First-principles data

At the PBEsol (partly with r2SCAN force constants) + T-matrix and Boltzmann transport level, a cobalt dopant on a carbon site in 4H-SiC (4H structure, cobalt relaxes away from the quasi-cubic carbon site to resemble an interstitial next to a vacancy, net charge -1, 1 × 10^20 defects/cm^3, ignoring scattering by free carriers, mean over all directions) (remark: the same calculation in r2SCAN missed its lab check on dopants that give free carriers; the defect's scattering is probably a little low; from a small supercell, whose images affect the defect strongly) shows a lattice contribution to the thermal conductivity at 200 K of 208 W m-1 K-1, a lattice contribution to the thermal conductivity at 400 K of 99.5 W m-1 K-1 and a lattice contribution to the thermal conductivity at 600 K of 70.9 W m-1 K-1.